compound & space group & case & experiment & method & remark & calculated energy gap [eV] \\
\hline
ordered CuGa$_2$S$_3$I$_{0.5}$Br$_{0.5}$ & P1, No. 1 & at a pressure of 4.5 GPa & - & hybrid DFT (HSE06) & - & 2.39 \\
CdAsP & C2, No. 5 & at the lattice parameters of CdSbP & - & hybrid DFT (HSE06) & - & 0.84 \\
InCuTiCl$_6$ & P312, No. 149 & - & - & r2SCAN0 & - & 2.25 \\
PrRhSi & P4/nmm, No. 129 & at the lattice parameters of PrCoSi & - & HISS & - & 0.00 \\
Li$_3$BiO$_4$ & I-43m, No. 217 & at the lattice parameters of Li$_3$NbO$_4$ & - & DD-RSH-CAM & - & 4.72 \\
Sn2Pb2SeTe3 & Cmmm & - & - & HSE03 & - & 0.00 \\
Sn2Ge2SeTe3 & Cm & +1.5% shear strain between [010] and [001] & - & GLLB-SC & - & 0.75 \\
carbon ditelluride (CTe$_2$) & Pbcn, No. 60 & - & - & DFT (LDA) & - & 0.20 \\
CaLaIrZn & Amm2, No. 38 & under uniaxial strain of -1.5% in the [001] direction & - & HSEsol+SOC & - & 0.00 \\
Tl2NbO3F & I4mm & -1.5% uniaxial strain along [100] & - & M06-2X & - & 5.87 \\
RuIrCo$_4$ & C2/m, No. 12 & - & - & DFT-PBEsol & - & 0.00 \\
CoCu & P-3m1, No. 164 & at a pressure of 5 GPa & - & rSCAN & - & 0.00 \\
C$_{16}$H$_8$N$_2$ & P-1, No. 2 & at a pressure of 2 GPa & - & r2SCANh & - & 1.93 \\
Hg2Cd5S7 & I-4m2 & - & - & hybrid DFT (HSE06) & - & 1.40 \\
Nb$_3$Cr$_8$Zn & P3m1, No. 156 & - & - & DFT (r2SCAN) & - & 0.00 \\
CoPS & Pca21 & - & CoPS (pyrite-type derivative, tetragonal): band gap = 0.4 eV (298 K) & hybrid DFT (HSE06) & - & 2.11 \\
Cs2KMoCl6 & Fm-3m & - & - & hybrid DFT (HSE06) & - & 3.66 \\
HfPt$_2$S$_2$Se$_4$ & P3m1, No. 156 & - & - & HSE06+D3 & - & 0.77 \\
NiBiNO & P4/nmm & at 12 GPa & - & PBEsol+DMFT & - & 0.00 \\
ordered IrSnSe$_{0.5}$S$_{0.5}$ & Pc, No. 7 & +2.4% isotropic strain within the (010) plane & - & r2SCAN+rVV10+SOC & - & 0.46 \\
Mg$_3$Cd$_2$HgTe$_6$ & Cm, No. 8 & under uniaxial strain of +1.5% in the [100] direction & - & M06-SX & - & 1.92 \\
HgBe$_4$SSe$_4$ & R3m, No. 160 & - & - & DD-r2SCANH & - & 1.80 \\
MnFe$_2$SiGe & Pm, No. 6 & - & - & HSEsol & - & 0.00 \\
ordered RhPdSb$_{0.5}$As$_{0.5}$ & P4mm, No. 99 & +2% strain along [110], no Poisson relaxation & - & DFT (r2SCAN) & - & 0.00 \\
CaY$_2$O$_4$ & Fd-3m, No. 227 & - & - & sX-LDA & - & 5.45 \\
Sc$_2$IrNi$_2$Pt & P1, No. 1 & - & - & HSE12s & - & 0.00 \\
ordered MoTa$_{0.5}$Nb$_{0.5}$As$_3$ & Cm, No. 8 & - & - & hybrid DFT (HSE06) & - & 0.00 \\
C$_4$H$_{10}$F$_4$SnS$_2$ & P2$_1$/c, No. 14 & - & - & SCAN0 & - & 6.61 \\
gallium(III) antimonide (GaSb) & P4$_2$/mnm, No. 136 & - & GaSb (phase not stated): band gap = 0.67 eV (near room temperature) & DFT (r2SCAN) & - & 0.41 \\
Na$_2$ZnSiS$_4$ & Pc, No. 7 & - & - & DFT (r2SCAN) & - & 3.81 \\
ordered GeSb$_2$Se$_{0.5}$Te$_{3.5}$ & Pm, No. 6 & sheared by +2.25% between the [010] and [001] axes & - & evGW@r2SCAN & doubtful & 0.41 \\
YSc$_6$InN$_8$ & C2/m, No. 12 & +2% isotropic strain within the (001) plane & - & r2SCAN+rVV10 & - & 0.79 \\